First-principles data

Mg₃Nb₂O₈ (C2/m) / r2SCAN meta-GGA / calculated E_g: 4.8 eV
Sc₆MnRu₅ (Immm) / r2SCAN meta-GGA / calculated E_g: 0.0 eV
ZnAl₂SiN₄ (I-42m) / HSE06 hybrid DFT / calculated E_g: 4.5 eV
6H-Ba₃Cr₂MoO₉ / r2SCAN meta-GGA / calculated E_g: 1.1 eV
Pd₃Bi₂S₂ (I2₁3) / r2SCAN meta-GGA / calculated E_g: 0.0 eV
Cu₂ZnSnSe₃S (P1) / HSEsol / calculated E_g: 1.0 eV; vs measured: Cu2ZnSn(S0.25Se0.75)4 (alloy, kesterite, I-4): optical gap 1.1 eV (film, solar cell absorber, S/(S+Se) ratio by EDS, external quantum efficiency)
La₃Cu₃Bi₄ (I-43d) / HSE06 hybrid DFT / calculated E_g: 0.5 eV
Na₂Hg₂Se₃ (C2/c) / r2SCAN meta-GGA / calculated E_g: 0.8 eV
Cu2CdSiS4 (Pmn21) / HSE06 hybrid DFT / calculated E_g: 2.4 eV; vs measured: band gap 2.45 eV (wurtz-stannite, 300 K, indirect)
AgPt₂Se₃ (P-3m1) / r2SCAN meta-GGA / calculated E_g: 0.3 eV
Gd3BiTa12O36 (Cm) / HSE06 hybrid DFT / calculated E_g: 4.5 eV
ordered InSb₀.₇₅As₀.₂₅ (I-42m) / r²SCAN+rVV10 / calculated E_g: 0.0 eV